compound & system & method & remark & result \\
\hline
Si₂N₂O in the amorphous state & reaction Si-O + H2O → Si-OH + H-O of one molecule with one Si-O bond, at one 1.61 Å bond picked as typical, with the attacked Si bonded to 3 O and 1 N, and the leaving O to 2 Si at an angle of 122° to the bond & PBE0-D3(BJ) on r2SCAN+rVV10 geometries & the same calculation in r2SCAN+rVV10 missed its lab check on reaction energies; a learned potential made the glass; other bonds change too; the attacked bond doesn't fully break & reaction energy (from the free gas and the empty glass, negative if favourable) 1.48 eV \\
CH₃Cl* → CH₃* + Cl* on the Al-terminated Al₃Ti(110) surface & - & optB88-vdW//rev-vdW-DF2 & not checked against measurements & reaction energy (each species adsorbed separately) -1.51 eV \\
reaction AlH2(acac)* → AlH(acac)* + H* on Al/Co-terminated CoAl(110) & acac: acetylacetonate & r2SCAN+rVV10//rev-vdW-DF2 & this method puts whole depositions too far uphill; the slab's lower magnetic state isn't used & reaction energy (each species adsorbed separately) -0.06 eV \\
borophosphosilicate glass (Si₂₈B₆P₄O₇₅, B:P:Si = 3:2:14) & reaction Si-O + HF → Si-F + H-O of one molecule with one Si-O bond, at one 1.61 Å bond picked for a low product, with the attacked Si bonded to 4 O, and the leaving O to 1 B and 1 Si at an angle of 130° to the bond & rev-vdW-DF2 on r2SCAN+rVV10 geometries & the same calculation in r2SCAN+rVV10 missed its lab check on reaction energies; the glass is a bond-switching model & reaction energy (from the free gas and the empty glass, negative if favourable) -0.63 eV \\
(0001)-oriented α-Al₂O₃ with a hydroxylated surface, 15.3 bridge-bonded OH per nm² & reaction O-H* + O-SiH3* → (O)2SiH2* + H2 (later ligand exchange; following O-H* + SiH3(NiPr2) → O-SiH3* + HNiPr2; the grafted Si is bonded to one O of the surface), 1.37 nm² cell & RPBE//r2SCAN+rVV10 & not checked against measurements & reaction energy (to the separated products) -0.43 eV; reaction energy (to the adsorbed products, before desorption) -0.41 eV; desorption energy of the gaseous product -0.02 eV \\
surface reaction CHC(ads) + O(ads) → C2(ads) + OH(ads) on Mo(110) & - & RPBE//rev-vdW-DF2 & not checked against measurements & reaction energy (each species adsorbed separately) 1.01 eV \\
splitting of adsorbed cyclo[CH(SiI₂)CHCHCHCH] into adsorbed Cp and adsorbed SiI₂ on the Si-terminated (110) facet of Mo₃Si & - & r2SCAN+rVV10//rev-vdW-DF2 & not checked against measurements & reaction energy (each species adsorbed separately) 0.40 eV \\
bare monoclinic ZrO2(-111) & etch step *Zr + *OH + HF(g) → *Zr-F + H2O(g) (HF turning OH into H2O; once the site has reacted with 1 HF), 1.33 nm² cell & r2SCAN+rVV10 & not checked against measurements & reaction energy (from the separated reactants to the separated products) -0.46 eV; reaction energy (from the separated reactants to the adsorbed products, before desorption) -1.23 eV; desorption energy of the gaseous product 0.77 eV \\